MgSnCl6 (R-3, rhombohedral)
functional: evGW0@r2SCAN
calculated energy gap: 5.12 eV

MgScAu2 (P63/mmc, hexagonal)
functional: PBEsol
bulk modulus B: 106 GPa

Pb4SSe3 (R-3m, rhombohedral)
functional: r2SCAN
mean atomic volume: 28.7 Å3/atom

KZn2BO3Cl2 (R32, rhombohedral)
functional: SevenNet-l3i5 (machine-learned potential)
lowest ω_opt(Γ) (< 0 if imaginary): 39.71 cm-1